{"formula": "hydroxylated α-cristobalite SiO2(101) (single silanols, 4.9 OH/nm²)", "case": "band of the bend of OH bonded to Hf (one mode per cell) at the reacting site after the step O-Hf(OMe)3* + H2O → O-Hf(OH)(OMe)2* + MeOH (earlier: Hf(OMe)4 monomer binds at O-H and loses OMe as MeOH), 1.6 nm² supercell", "xc": "DFT (PBEsol)", "remark": "not checked against measurements; the product may have lower forms; less sure, as it couples to atoms that were held", "surface-normal component of the infrared intensity per cell [km/mol]": 5.9}